bare Re(0001), ordered monolayer of the carboxylic acid C5H10O2 (R-COOH → RCOO* + ½ H2, R = butyl) by BEEF-vdW on rev-vdW-DF2 geometries (remark: this kind of calculation missed its lab check) => most stable coverage by energy per molecule (among 3.81, 4.36 and 5.08) 5.08 molecules/nm²
bare W(110), ordered monolayer of the carboxylic acid C13H23F3O2 (R-COOH → RCOO* + ½ H2, R = 12,12,12-trifluorododecyl) by BEEF-vdW on rev-vdW-DF2 geometries (remark: this kind of calculation missed its lab check; at one density or more, a carboxylate has bent over, and binds through its carbon too) => most stable coverage by energy per molecule (among 3.54, 4.04 and 4.72) 4.04 molecules/nm²
rutile TiO$_2$, clean (110) surface, ordered monolayer of the amine C10H6F17N (R-NH2 → RNH2*, R = 1H,1H,2H,2H-perfluorodecyl) by rev-vdW-DF2 (remark: this kind of calculation missed its lab check; sensitive to the slab's thickness) => most stable coverage by energy per molecule (among 2.09, 2.61 and 3.49) 2.09 molecules/nm²
bare wurtzite ZnO(10-10), ordered monolayer of the amine C10H6F17N (R-NH2 → RNH2*, R = 1H,1H,2H,2H-perfluorodecyl) by r2SCAN+rVV10 on rev-vdW-DF2 geometries (remark: this kind of calculation missed its lab check) => most stable coverage by energy per molecule (among 1.99, 2.39 and 2.98) 2.39 molecules/nm²
ZrO$_2$($\bar{1}$11) (monoclinic, clean surface), ordered monolayer of the thiol C6HF5S (R-SH → RS* + H*, R = pentafluorophenyl, H* on a surface anion) by optB88-vdW on rev-vdW-DF2 geometries (remark: this kind of calculation missed its lab check) => grafting density σ with the lower energy per molecule (tested at 2.25 and 3.38) 2.25 molecules/nm²
Au(111) (clean surface), ordered monolayer of the phosphonic acid C11H25O3P (R-PO(OH)2 → RPO3H* + ½ H2, R = undecyl) by BEEF-vdW on rev-vdW-DF2 geometries (remark: this kind of calculation missed its lab check; without the herringbone reconstruction) => most stable coverage by energy per molecule (among 3.43, 3.92 and 4.58) 3.43 molecules/nm²
Co(0001) (clean surface), ordered monolayer of the carboxylic acid C12H25NO2 (R-COOH → RCOO* + ½ H2, R = 11-aminoundecyl) by optB88-vdW on rev-vdW-DF2 geometries (remark: this kind of calculation missed its lab check) => most stable coverage by energy per molecule (among 3.81, 4.76 and 5.44) 4.76 molecules/nm²
diamond(111), with one H on each top C atom, ordered monolayer of the alkyne C10H18 (C-H* + R-C≡CH → C-CH=CHR*, R = octyl) by optB88-vdW on rev-vdW-DF2 geometries (remark: this kind of calculation missed its lab check) => most stable coverage by energy per molecule (among 3.65, 4.56 and 5.21) 4.56 molecules/nm²
Ir(111) (clean surface), ordered monolayer of C6H6O (R-OH → RO* + ½ H2, R = phenyl) by optB88-vdW on rev-vdW-DF2 geometries (remark: this kind of calculation missed its lab check; at one density or more, a ring has leant over, and binds through its carbons) => most stable coverage by energy per molecule (among 3.93, 4.49 and 5.24) 3.93 molecules/nm²
hydroxylated α-Al$_2$O$_3$(0001) (15.3 bridging OH/nm²), ordered monolayer of the silanetriol C6H3F5O3Si (O-H* + R-Si(OH)3 → O-Si(OH)2R* + H2O, R = pentafluorophenyl) by BEEF-vdW on rev-vdW-DF2 geometries (remark: this kind of calculation missed its lab check; the silanes aren't cross-linked) => grafting density σ with the lower energy per molecule (tested at 2.56 and 3.41) 2.56 molecules/nm²
clean GaN(10$\bar{1}$0) surface, ordered monolayer of the phosphonic acid C4H11O3P (R-PO(OH)2 → RPO3H* + H*, R = butyl, H* on a surface anion) by r2SCAN+rVV10 on rev-vdW-DF2 geometries (remark: this kind of calculation missed its lab check; at one density or more, protons moved, so the layer isn't quite the equation's product) => most stable coverage by energy per molecule (among 2.43, 3.04 and 4.06) 3.04 molecules/nm²
bare Cu(110), ordered monolayer of the phosphonic acid C12H27O3P (R-PO(OH)2 → RPO3H* + ½ H2, R = dodecyl) by rev-vdW-DF2 (remark: this kind of calculation missed its lab check) => most stable coverage by energy per molecule (among 3.19, 3.72 and 4.46) 4.46 molecules/nm²
clean NiAl(110) surface, ordered monolayer of the phosphonic acid C11H25O4P (R-PO(OH)2 → RPO3H* + ½ H2, R = 11-hydroxyundecyl) by r2SCAN+rVV10 on rev-vdW-DF2 geometries (remark: this kind of calculation missed its lab check) => grafting density σ with the lower energy per molecule (tested at 3.46 and 4.33) 4.33 molecules/nm²
bare Mo(110), ordered monolayer of the carboxylic acid C12H25NO2 (R-COOH → RCOO* + ½ H2, R = 11-aminoundecyl) by BEEF-vdW on rev-vdW-DF2 geometries (remark: this kind of calculation missed its lab check; at one density or more, a carboxylate has bent over, and binds through its carbon too) => most stable coverage by energy per molecule (among 3.58, 4.09 and 4.77) 3.58 molecules/nm²
Rh(111) (clean surface), ordered monolayer of the phosphonic acid C7H9O3P (R-PO(OH)2 → RPO3H* + ½ H2, R = benzyl) by optB88-vdW on rev-vdW-DF2 geometries (remark: this kind of calculation missed its lab check) => most stable coverage by energy per molecule (among 3.22, 4.02 and 4.6) 3.22 molecules/nm²
Ag(111) (clean surface), ordered monolayer of the alcohol C8H18O (R-OH → RO* + ½ H2, R = octyl) by r2SCAN+rVV10 on rev-vdW-DF2 geometries (remark: this kind of calculation missed its lab check) => most stable coverage by energy per molecule (among 3.97, 4.63 and 5.56) 4.63 molecules/nm²
bare Pd(111), ordered monolayer of the carboxylic acid C11H5F17O2 (R-COOH → RCOO* + ½ H2, R = 1H,1H,2H,2H-perfluorodecyl) by rev-vdW-DF2 (remark: this kind of calculation missed its lab check; r2SCAN+rVV10's magnetism here may be an artefact; at one density or more, without spin, though the layer may be magnetic) => most stable coverage by energy per molecule (among 2.54, 3.05 and 3.81) 3.05 molecules/nm²
clean RuAl(110) surface, ordered monolayer of the alkyne C20H38 (R-C≡CH → RCC* + ½ H2, R = octadecyl) by BEEF-vdW on rev-vdW-DF2 geometries (remark: this kind of calculation missed its lab check; r2SCAN+rVV10's magnetism here may be an artefact) => most stable coverage by energy per molecule (among 3.19, 3.99 and 5.32) 3.99 molecules/nm²
rutile SnO$_2$, clean (110) surface, ordered monolayer of the phosphonic acid C8H19O3P (R-PO(OH)2 → RPO3H* + H*, R = octyl, H* on a surface anion) by r2SCAN+rVV10 on rev-vdW-DF2 geometries (remark: this kind of calculation missed its lab check; sensitive to the slab's thickness; at one density or more, not every molecule is bonded to the surface; at one density or more, a proton has passed between the heads, so the equation gives their average form; at one density or more, protons moved, so the layer isn't quite the equation's product) => most stable coverage by energy per molecule (among 2.33, 3.11 and 4.66) 2.33 molecules/nm²
Ni(111) (clean surface), ordered monolayer of the thiol C11H24OS (R-SH → RS* + ½ H2, R = 11-hydroxyundecyl) by optB88-vdW on rev-vdW-DF2 geometries (remark: this kind of calculation missed its lab check) => most stable coverage by energy per molecule (among 3.85, 4.81 and 5.5) 5.50 molecules/nm²
β-Ga$_2$O$_3$, clean (010) surface, ordered monolayer of the phosphonic acid C10H6F17O3P (R-PO(OH)2 → RPO3H* + H*, R = 1H,1H,2H,2H-perfluorodecyl, H* on a surface anion) by optB88-vdW on rev-vdW-DF2 geometries (remark: this kind of calculation missed its lab check; at one density or more, protons moved, so the layer isn't quite the equation's product; at one density or more, includes a rearrangement of the surface) => grafting density σ with the lower energy per molecule (tested at 1.46 and 2.91) 1.46 molecules/nm²
OH-terminated 4H-SiC(0001), one OH per outermost Si atom, ordered monolayer of the aminosilane C10H12F5NSi (O-H* + R-SiMe2(NMe2) → O-SiMe2R* + HNMe2, R = pentafluorophenyl) by rev-vdW-DF2 (remark: this kind of calculation missed its lab check; on the hexagonally stacked one of this polytype's two terraces) => most stable coverage by energy per molecule (among 2.04, 2.44 and 3.05) 2.04 molecules/nm²
bare RuO2(110), ordered monolayer of the phosphonic acid C18H39O3P (R-PO(OH)2 → RPO3H* + H*, R = octadecyl, H* on a surface anion) by BEEF-vdW on rev-vdW-DF2 geometries (remark: this kind of calculation missed its lab check; r2SCAN+rVV10's magnetism here may be an artefact; at one density or more, not every molecule is bonded to the surface; at one density or more, protons moved, so the layer isn't quite the equation's product; at one density or more, without spin, though the layer may be magnetic; at one density or more, a proton has passed between the heads, so the equation gives their average form) => most stable coverage by energy per molecule (among 2.55, 3.4 and 5.1) 2.55 molecules/nm²
Nb(110) (clean surface), ordered monolayer of the carboxylic acid C7H6O2 (R-COOH → RCOO* + ½ H2, R = phenyl) by optB88-vdW on rev-vdW-DF2 geometries (remark: this kind of calculation missed its lab check; at one density or more, a carboxylate has bent over, and binds through its carbon too) => most stable coverage by energy per molecule (among 3.72, 4.34 and 5.21) 4.34 molecules/nm²